First-principles data

[r2SCAN+rVV10] substrate-free Hf₀.₅Zr₀.₅O₂ film with a thickness of 6 cation layers, cut parallel to the (010) plane of the polar Pca21 crystal, polar axis c, Hf and Zr in alternate planes, 2×1 cell, bare, doped with 1 Si for Hf per 53 Å² cell, dopants in the second cation layer (remark: not checked against measurements): effective coordination number averaged over Si sites = 4.8, average Si bond length = 1.713 angstrom, average net Bader charge per Si atom = 3.22 e, mean bond-vector change far from the dopant atoms = 0.04 angstrom